According to TM, monoclinic InAl3N3P in Pm, no. 6 has a calculated electronic band gap of 0.00 eV.
At the DFT-r2SCAN level, tetragonal cadmium cyanamide in I-42d, no. 122 (+1.5% biaxial strain in the (100) plane, other dimensions held) shows a calculated smallest valence-to-conduction band gap at the same k-point of 3.018 eV.
At the AM05 level, PtSiS in Pca21 shows a formation energy per atom of -0.75 eV per atom.
According to DFT-HSE06, rhombohedral K3MoO3F3 in R3, no. 146 has a calculated electronic band gap of 5.60 eV.
According to DFT-PBEsol, orthorhombic NbWB2 in Amm2, no. 38 has a near-Fermi-level density of states (DOS, window half-width ≈ 0.2 eV) of 0.367 states/eV per atom, a mean Fermi velocity ⟨vF⟩ of 5.939 10⁵ m/s, a polarization-averaged intraband plasma energy of 6.186 eV and a direction-averaged ρλ of 8.960 10⁻¹⁶ Ω m².
According to SevenNet-0 (machine-learned potential), cubic calcium indate in Fd-3m, no. 227 (-1.2% biaxial strain in the (001) plane) has a V/N of 14.7 Å³/atom.
According to DFT-r2SCAN, tetragonal Zn4O3S in I-42m, no. 121 (at 12 GPa) has a unit-cell edge length a of 4.680 Å, a c-axis lattice parameter of 9.042 Å, a calculated density of 5.728 g/cm3 and an average nearest-neighbour interatomic distance of 1.970 Å.
At the DFT-r2SCAN level, tetragonal BaZnSi2N4 in I-4, no. 82 shows a calculated density of 5.160 g/cm3, an average nearest-neighbour interatomic distance of 1.925 Å, a unit-cell edge length a of 5.088 Å, a c-axis lattice parameter of 7.828 Å and an average nearest-neighbor distance at the 4-coordinate Ba site of 2.553 Å.
At the DFT-PBEsol level, monoclinic lead dichloride in P2_1/m, no. 11 (+1% biaxial strain in the (100) plane) shows a calculated smallest valence-to-conduction band gap at the same k-point of 3.625 eV. Measurements on unstrained PbCl2 (orthorhombic, Pnma) find a band gap of 4.86 eV (5 K, from n=1 and n=2 excitons, assumed hydrogenic, exciton series).
At the DFT-r2SCAN level, orthorhombic Mo3Mn in Cmmm, no. 65 shows a near-Fermi-level density of states (DOS, window half-width ≈ 0.2 eV) of 0.800 states/eV per atom, a mean Fermi velocity ⟨vF⟩ of 4.599 10⁵ m/s, a spin polarization P close to the Fermi level of -5.66 % and a largest atomic spin magnetic moment of 3.225 μ_B.
At the DFT-PBEsol level, monoclinic RbCsZn2AsP in C2/m, no. 12 shows a bulk elastic modulus of 36 GPa.
According to PET-MAD-S 1.6+D3(BJ) (machine-learned potential), rhombohedral Bi4S3SeTe2 in R3m, no. 160 has a V/N of 29.2 Å³/atom.
According to rev-vdW-DF2, orthorhombic Ni4AgIn in Cmmm, no. 65 has a V/N of 13.2 Å³/atom.
At the DFT-r2SCAN level, B3N2P in I-4m2 (-1.5% biaxial strain in the (110) plane) shows a softest optical mode frequency at q = 0 (negative if unstable) of 368.7 cm⁻¹.
At the DFT-PBEsol level, orthorhombic CoPdAgIn in Pmmm, no. 47 (remark: doubtful: it relaxed to a cell whose proportions differ from the given one's by over 8%) shows a V/N of 15.3 Å³/atom.
At the DFT (LDA) level, rhombohedral BaPdO3 in R-3, no. 148 (on the lattice of CaPdO3) shows a calculated electronic band gap of 0.50 eV.